First-principles data

r2SCAN+U gives BiMgVO$_5$ (space group P2$_1$/c, monoclinic) a shear modulus of 44 GPa and a Young's modulus of 111 GPa. r²SCAN predicts that the (10$\bar{1}$4) facet of CoMnN$_2$ (space group R$\bar{3}$m, rhombohedral) has a surface formation energy of 0.90 J/m². r2SCAN+U predicts that V$_4$O$_9$ (space group Pnma, orthorhombic) (remark: the magnetic order is undecided) has a highest magnetic moment on any atom of 0.68 μB, a spontaneous magnetization of 0.15 T, an absolute value of the spin polarization at E$_F$ of 100 % and an energetic preference for ferromagnetism over the lowest-lying alternative ordering of 3 meV per magnetic atom. r²SCAN predicts that In$_2$GeS (space group I$\bar{4}$2d, tetragonal) has a bulk modulus B of 52 GPa.